First-principles data

Q: What does mBEEF give for the (010) surface of Sr2GeNAs in P21/m (3.9 Å film)?
A: The ionization energy is 3.81 eV.

Q: What does HSE06 hybrid DFT give for the (100) facet of barium copper sulfur fluoride in P4/nmm (8.1 Å film)?
A: The ionization energy is 4.31 eV.

Task: estimate the r2SCAN meta-GGA result for the (010) surface of Cd4HgSeTe4 in Cm (4.5 Å film).
Answer: ionization energy 5.60 eV

Task: estimate the N12-SX result for the (110) facet of Ni1 O4 Ta1 in I41md (4.6 Å film).
Answer: ionization energy 8.81 eV

Q: What does HSE06 hybrid DFT give for the (10-10) facet of Ag2 La1 Li1 P2 in P-3m1 (3.7 Å film)?
A: The ionization energy is 3.75 eV.

Q: What does r2SCAN meta-GGA give for the (11-20) surface of HgZn3S3Te in P3m1 (6.0 Å film)?
A: The ionization energy is 5.87 eV.

Task: estimate the r2SCAN+D3(BJ) result for a freestanding sheet of Br6 Ca2 Hg1 in C2/m (4 layers).
Answer: ionization energy 7.44 eV

Task: estimate the r2SCAN meta-GGA result for the (100) facet of Cd1 Se5 Sn4 in I4/mmm (8.4 Å film).
Answer: ionization energy 4.96 eV

Task: estimate the r2SCAN meta-GGA result for a (010) film of Ba3Cu2O5 (about 8 Å thick (on the ordered crystal's own axes), with Pb for the outermost Ba) (remark: doubtful).
Answer: ionization energy 3.63 eV

Q: What does HSE06 hybrid DFT give for the (100) surface of Na2TlPS4 in I-42m (7.0 Å film)?
A: The ionization energy is 6.31 eV.

Q: What does r2SCAN meta-GGA give for the (110) surface of PdTl2F6 in Fm-3m (9.0 Å film)?
A: The ionization energy is 7.70 eV.

Task: estimate the r2SCAN+D3(BJ) result for the (100) facet of Al2 As4 In3 P1 in Imm2 (6.2 Å film).
Answer: ionization energy 5.26 eV

Task: estimate the TM result for the (110) facet of Al1 As1 Ga1 N1 in P2221 (3.6 Å film).
Answer: ionization energy 5.56 eV

Q: What does r2SCAN meta-GGA give for the (010) surface of Ag2CdSiS3Se in Cm (3.9 Å film)?
A: The ionization energy is 5.81 eV.

Task: estimate the DFT (PBEsol) result for the (101) surface of Ag2CdI4 in I-42m (22.7 Å film).
Answer: ionization energy 5.89 eV

Task: estimate the HSE06+D3 result for a freestanding sheet of I1 Te1 V1 in P21/m (2 layers).
Answer: ionization energy 5.62 eV

Task: estimate the DFT (PBEsol) result for the (11-20) facet of O3 Os1 Tl1 in R-3 (10.9 Å film).
Answer: ionization energy 4.19 eV

Task: estimate the r2SCAN+rVV10 result for the (100) facet of C1 Ti1 V1 in I-4m2 (4.1 Å film).
Answer: ionization energy 3.72 eV

Task: estimate the DFT (PBEsol) result for the (100) facet of Sn2 Sr1 Te3 in Immm (9.1 Å film).
Answer: ionization energy 4.22 eV

Q: What does rev-vdW-DF2 give for a freestanding sheet of Bi2 O4 Sr1 in R-3m (2 layers)?
A: The ionization energy is 4.69 eV.

Q: What does DFT-LDA give for the (100) facet of Cl2 Li1 Rb1 in Cmcm (8.2 Å film)?
A: The ionization energy is 6.42 eV.

Q: What does DFT (PBEsol) give for a (100)-oriented film of As1 O5 Ta1 (about 10 Å thick (on the ordered crystal's own axes))?
A: The ionization energy is 7.68 eV.

Q: What does r2SCAN+D4 give for the (11-20) facet of In1 K1 O2 in P63/mmc (5.0 Å film)?
A: The ionization energy is 4.49 eV.

Task: estimate the TASK result for a freestanding sheet of Cl1 Sb1 Te1 in P3m1 (1 layer) (remark: doubtful).
Answer: ionization energy 6.96 eV